## laurionite-type SrHOI (010), 4.2 Å slab
r²SCAN results
surface energy: 0.31 J m⁻²

## monoclinic Ti₂Se (001) (C2/m), 9.1 Å slab
HSE06 results
remark: doubtful: it includes the strain energy of another functional's geometry
surface energy: 0.70 J m⁻²

## tetragonal Ir₂Rh (101) (I4/mmm), 10.5 Å slab
GGA-PBEsol results
surface energy: 3.03 J m⁻²

## hexagonal Ti₄AlSiN₂ (112̄0) (P6̄m2), 4.4 Å slab
LDA results
remark: doubtful: it includes the strain energy of another functional's geometry
surface energy: 2.53 J m⁻²

## Cs2PdTe2 (Immm), (010) surface, 16.4 Å film
r2SCAN+SOC results
remark: doubtful: it includes the strain energy of another functional's geometry
surface energy: 0.34 J m⁻²

## orthorhombic Hf₅Zn (010) (Cmmm), 19.4 Å slab
HSE06 results
remark: doubtful: it includes the strain energy of another functional's geometry
surface energy: 2.05 J m⁻²

## trigonal Ti₆Ta₂Mo (112̄0) (P3̄), 15.7 Å slab
SevenNet-l3i5 (machine-learned potential) results
remark: doubtful
surface energy: 1.60 J m⁻²

## orthorhombic Rh₂Sn (001) (Pnma), 12.0 Å slab
MACE-MPA-0 (machine-learned potential) results
surface energy: 1.49 J m⁻²

## trigonal BaTlAs (112̄0) (P3m1), 9.2 Å slab
PET-OMat-S (machine-learned potential) results
surface energy: 0.36 J m⁻²

## InGaAlAs3 (P3m1), (11-20) surface, 4.1 Å film
HSE06 results
surface energy: 0.50 J m⁻²

## tetragonal Sn₂HgBi₂ (100) (P4/mbm), 8.6 Å slab
GGA-PBEsol results
surface energy: 0.33 J m⁻²

## alpha-LiBi (110), 21.3 Å slab
PET-MAD-S 1.6 (machine-learned potential) results
surface energy: 0.37 J m⁻²

## rutile-type PdF2 (P42/mnm), (001) surface, 3.5 Å film
WC results
remark: doubtful: it includes the strain energy of another functional's geometry
surface energy: 0.73 J m⁻²

## monoclinic CsTeSe₃ (001) (P2₁/c), 6.5 Å slab
GGA-PBEsol results
surface energy: 0.19 J m⁻²

## monoclinic ScBi₃S₆ (010) (P2₁/m), 7.7 Å slab
r²SCAN results
remark: doubtful: it includes the strain energy of another functional's geometry
surface energy: 0.31 J m⁻²

## Pb3Sn2SSe4 (I4/mmm), (100) surface, 4.2 Å film
optPBE-vdW results
remark: doubtful: it includes the strain energy of another functional's geometry
surface energy: 0.29 J m⁻²

## rhombohedral LiMgH₃ (112̄0) (R3̄), 5.0 Å slab
PET-OMat-S+D3(BJ) (machine-learned potential) results
surface energy: 0.76 J m⁻²

## tetragonal Sr₄ZnIn₃ (110) (P4/mmm), 11.1 Å slab
GGA-PBEsol results
surface energy: 0.54 J m⁻²

## double perovskite La₂NiPtO₆ (010), 5.7 Å slab
r²SCAN results
surface energy: 1.35 J m⁻²

## Ba2Au5Ga (I4mm), (100) surface, 9.8 Å film
HSE12 results
remark: doubtful: it includes the strain energy of another functional's geometry
surface energy: 0.63 J m⁻²

## AlB2-type CrB2 (P6/mmm), (11-20) surface, 7.4 Å film
BLYP results
remark: doubtful: it includes the strain energy of another functional's geometry
surface energy: 1.64 J m⁻²

## rhombohedral Sc₄Pd₂Ag (0001) (R3̄m), 7.4 Å slab
GGA-PBEsol results
surface energy: 1.08 J m⁻²

## rhombohedral V₂CS (112̄0) (R3̄m), 9.1 Å slab
SG4 results
remark: doubtful: it includes the strain energy of another functional's geometry
surface energy: 2.40 J m⁻²

## monoclinic InSnI₃ (110) (C2/m), 8.6 Å slab
GGA-PBEsol results
surface energy: 0.15 J m⁻²